Calculations on the monoclinic Bi2Mg10Te7(1 0 0) surface in P2_1 with r²SCAN+rVV10 yield a surface formation energy of 0.38 J/m².
With r2SCAN, we obtain for the cubic Cs3AgO(2 1 0) surface in Pm-3m a surface formation energy of 0.16 J/m².
With r2SCAN, we obtain for the (121) surface of Mn4Pd in I4/m a surface formation energy of 1.67 J/m².
With r2SCAN, we obtain for the trigonal CrRu3Si2(10-10) surface in P-3m1 a surface formation energy of 2.61 J/m².
With r2SCAN, we obtain for the tetragonal Mn2Rh4SnGe(1 1 2) surface in P4/mmm a surface formation energy of 1.51 J/m².
With r2SCAN, we obtain for the tetragonal Ca2SiO4(1 0 1) surface in P-42m a surface formation energy of 0.58 J/m².
With r²SCAN+rVV10, we obtain for the hexagonal CaAuSb(10-11) surface in P6_3/mmc a surface formation energy of 0.76 J/m².
With r²SCAN+rVV10, we obtain for the tetragonal CsMoO3F(1 1 0) surface in I-42m a surface formation energy of 0.60 J/m².
Calculations on the tetragonal NaSbN2(1 0 2) surface in I-42d with r2SCAN yield a surface formation energy of 1.59 J/m².
With r2SCAN, we obtain for the trigonal La3Ni26(10-10) surface in P-3m1 a surface formation energy of 1.92 J/m².
Calculations on the orthorhombic Sc2Nb3Mn9Al(1 2 1) surface in Imma with PBEsol yield a surface formation energy of 2.87 J/m².
Calculations on the orthorhombic MnFeCo2Al4(0 0 1) surface in Imm2 with r2SCAN yield a surface formation energy of 1.96 J/m².